First-principles data

crystal & system & method & remark & result \\
\hline
H diffusion in bulk fcc Rh & - & PBEsol & the same calculation in r2SCAN missed its lab check & migration barrier of the interstitial H 0.49 eV \\
Nb(CO)4/NbSi2(10-12) (Si-terminated) & - & rev-vdW-DF2 & the surface itself rearranges & q_Bader(ads) -1.34 e; work function change upon adsorption at one adsorbate per 1.53 nm² 0.12 eV; top harmonic vibrational frequency of the adsorbed species 1991 1/cm \\
CF2O* on Cu(111) & - & rev-vdW-DF2 & this method missed its lab check on binding energies & ΔG_ads (harmonic approximation, 200 °C, 10 Pa) 0.90 eV; ΔG_ads (harmonic approximation, 300 °C, 10 Pa) 1.11 eV; ΔG_ads (harmonic approximation, 400 °C, 10 Pa) 1.31 eV \\
amorphous SiO2 with 4.1×10¹⁴ OH/cm² & reaction O-H* + Ru(dmpd)2 → O-Ru(dmpd)* + Hdmpd (Ru(dmpd)2 = bis(2,4-dimethylpentadienyl)ruthenium) at a full inhibitor layer of bis(dimethylamino)dimethylsilane (bound by SiMe2(NMe2)2 + H* → SiC4H12N* + C2H7N; 2.1 per nm²), less one molecule per cell,, at a gas pressure of 10 Pa, in a 1.45 nm² simulation cell & transition-state theory on optB88-vdW//r²SCAN+rVV10 & not checked against measurements; one patch of a glass that a learned potential made; the reference layer relaxed to a lower form; the slab has a lower form; with estimated vibrations & log10 of the site-normalised net rate (s⁻¹) at 150 °C, parallel reactions not considered -3.9; log10 of the site-normalised net rate (s⁻¹) at 250 °C, parallel reactions not considered -3.3; log10 of the site-normalised net rate (s⁻¹) at 350 °C, parallel reactions not considered -3.0 \\